Computed values

[PBEsol] TlGaOSe (Pmm2): mean density of states in a window of roughly ±0.2 eV centred on EF = 0.192 states/eV per atom, mean carrier speed at the Fermi energy = 9.050 10⁵ m/s
[WC] RuRh₂Al₃ (Cmmm): mean density of states in a window of roughly ±0.2 eV centred on EF = 0.219 states/eV per atom
[rev-vdW-DF2] 1T-titanium(IV) selenide (P3̄m1), -0.8% biaxial strain parallel to (0001): mean density of states in a window of roughly ±0.2 eV centred on EF = 0.315 states/eV per atom, mean carrier speed at the Fermi energy = 3.997 10⁵ m/s, strain energy per atom = 1.345 meV per atom, mean in-plane stress (negative in compression) = -1.049 GPa
[r2SCAN] CrMnSe2 (P-3m1) (remark: not the ground state): mean density of states in a window of roughly ±0.2 eV centred on EF = 0.572 states/eV per atom, near-EF spin polarization = 29.24 %, maximum site-projected spin moment = 4.128 Bohr magnetons
[PBE] TaS₂ (tantalum disulphide), 2D sheet, biaxial in-plane strain ε = -1.6%: mean density of states in a window of roughly ±0.2 eV centred on EF = 0.735 states/eV per atom, strain energy per atom = 8.386 meV per atom, average in-plane stress (tensile positive) = -2.678 N/m
[r2SCAN] TiTaAl6 (P4/mmm), -1% biaxial strain in the (001) plane: mean density of states in a window of roughly ±0.2 eV centred on EF = 0.245 states/eV per atom
[r2SCAN+rVV10] HfNb₃Al₂C₂ (P3m1): mean density of states in a window of roughly ±0.2 eV centred on EF = 0.348 states/eV per atom
[LDA (VWN)] collapsed tetragonal calcium iron arsenide, biaxially strained by -2.4% in the (110) plane, cell otherwise fixed: mean density of states in a window of roughly ±0.2 eV centred on EF = 0.491 states/eV per atom